Simulation summary

| Compound | Case | Functional | Remark | ⁷¹Ga C_Q [MHz] |
|---|---|---|---|---|
| amorphous InGaZnO4 of low density (5.24 g/cm³) | Ga atom (bonded to 4 O at 1.83 to 1.88 Å), defect-free, quenched sample 5 | HSE06 on r2SCAN geometries | such values missed their lab check; a learned potential made the glass | -22.6 |
| amorphous indium gallium zinc oxide with an atomic ratio of In:Ga:Zn = 1:3:2 | Ga atom (bonded to 4 O at 1.82 to 1.85 Å), defect-free, quenched sample 5 | HSE06 on r2SCAN geometries | such values missed their lab check; a learned potential made the glass | -7.0 |
| amorphous indium gallium zinc oxide with an atomic ratio of In:Ga:Zn = 1:1:2 | Ga atom (bonded to 4 O; 2.47 Å from the defect) at interstitial H (charge +1; as a hydroxyl; nearest metals Zn at 2.2 Å, Zn at 2.4 Å, Zn at 2.5 Å, Ga at 2.5 Å and In at 2.7 Å) | HSE06 on r2SCAN geometries | such values missed their lab check; a learned potential made the glass; the sign means little, as η is near 1 | -4.7 |
| amorphous indium gallium zinc oxide with an atomic ratio of In:Ga:Zn = 5:1:3 | Ga atom (bonded to 4 O; 3.22 Å from the defect) at interstitial H (charge -1; as a hydroxyl; nearest metals Ga at 2.4 Å, Ga at 2.6 Å, Zn at 2.6 Å, In at 2.7 Å and In at 2.8 Å) | LAK on r2SCAN geometries | such values missed their lab check; a learned potential made the glass; it may ionize in a larger cell; metals trap two of the electrons, and in HSE06 such forms are almost never as stable as charge +1; includes a lasting rearrangement of the glass; the sign means little, as η is near 1 | -13.7 |